First-principles data

crystal, space group, system, method, result
MgLaAg2, P6_3/mmc, -, DFT-PBEsol, DOS within ~0.2 eV of EF 0.850 states/eV per atom; Hill shear modulus 23.62 GPa; Hill-averaged Young's modulus 63.16 GPa; stiffness matrix element C11 93.80 GPa; stiffness matrix element C12 51.30 GPa; stiffness matrix element C13 47.91 GPa
Pt3SSe2Te3, Cm, -, r²SCAN+rVV10, mean layer spacing 5.115 Å
MoPAs, C2/m, "(110) surface, 11.8 Å film", HSE12, DOS within ~0.2 eV of EF 0.274 states/eV per atom
SrPd2Al, P6_3/mmc, "neutral Al vacancy, 32-atom cell", DFT (r2SCAN), average outward displacement of the defect's nearest neighbors -0.034 Å; displacement d_max of the most displaced host atom 0.051 Å
MgTiN2, R-3m, "(11-20) surface plane, 7.5 Å film", r²SCAN+D3(BJ)-ATM, electron affinity (EA) 3.45 eV
Hf2WTiC4, R3m, "(11-20) surface plane, 6.3 Å film", r²SCAN+SOC, theoretical band gap Eg 0.00 eV
WMo3S4Te4, Pmm2, "neutral S vacancy (next to 3 Mo), 24-atom cell", hybrid DFT (HSE06), theoretical maximum gap around the Fermi energy 0.409 eV; theoretical HOMO-LUMO gap 0.409 eV
Hf3Mo2Pd, Cmmm, "neutral Mo antisite on the Pd site, 24-atom cell, from the pure elements", DFT-PBEsol, formation energy 1.80 eV
Ag2CdSnTeS2Se, Cm, -, PET-OMat-S+D3(BJ) (machine-learned potential), ΔHf -0.29 eV atom⁻¹
ordered Sc2Te0.75Se2.25, C2, -, DFT-PBEsol, ΔE_mix vs. Fddd Sc2Te3 and Fddd Sc2Se3 14.78 meV per atom
MgCd4Zn3O8, P3m1, "neutral Zn vacancy (site 1 of 3), 48-atom cell, from the pure elements", DFT-PBEsol, formation energy 5.42 eV
Re4FeSi3, I4/mcm, -, DFT (r2SCAN), ΔHf -0.15 eV atom⁻¹
CsScMo2O8, P-3m1, "W-for-Mo substitution, 1 in 6", hybrid DFT (HSE06), theoretical maximum gap around the Fermi energy 5.286 eV; theoretical HOMO-LUMO gap 5.286 eV
Ti2MoCo2IrSi3, Pm, -, DFT (r2SCAN), D_calc 8.183 g/cm^3; mean nearest-neighbor separation 2.394 Å; lattice parameter a 6.038 Å; lattice parameter b 3.688 Å; c-axis length 6.098 Å; conventional unit cell angle β 118.9 deg
Ba2IrO3, Immm, "(010) surface plane, 4.0 Å film", DFT (r2SCAN), mean nearest-neighbor separation 2.153 Å; slab thickness between the outermost nuclei 2.591 Å; minimum nearest-neighbour distance 1.942 Å
Zr2Sn3S10, P-3m1, -, r²SCAN+D3(BJ), lattice parameter a 3.664 Å; c-axis length 29.51 Å